Simulation summary

[r2SCAN+rVV10] Br8Ca3Sn (R-3m): energy of formation = -1.92 eV per atom
[HSE06] GaO3Sb (R-3): computed least direct gap = 4.42 eV, computed band gap with spin-orbit coupling = 4.06 eV
[r²SCAN] Co2IrPd6Pt (P4/mmm): net moment = 0.76 μB per atom
[HSE06] B4HfO8 (Pnma): net moment = 0.00 μB per atom
[r2SCAN+rVV10] SnV2I6 (R3m), (11-20) surface: surface energy = 0.42 J/m²
[r²SCAN] Cu3O12Ta4 (R32) (remark: the magnetic order is undecided): net moment = 0.05 μB per atom
[r²SCAN] CrFe2Co4Pt9 (P4/mmm): volume = 13.9 Å³ per atom
[r2SCAN+U] NbO8W2 (P212121) (remark: the magnetic order is undecided): net moment = 0.00 μB per atom
[r²SCAN] Sc6V7W2N5 (P4/nmm): density = 6.72 g/cm³, energy above competing phases = 53 meV/atom, cohesive energy = 5.90 eV/atom, states at Fermi level = 0.57 per eV per atom
[r²SCAN] AsSSc (Cmce): energy of formation = -1.51 eV per atom
[r²SCAN] BiNaO5Si (Pnma): volume = 13.1 Å³ per atom
[r²SCAN] Ga6Rh6Sr5 (Im-3m): energy of formation = -0.51 eV per atom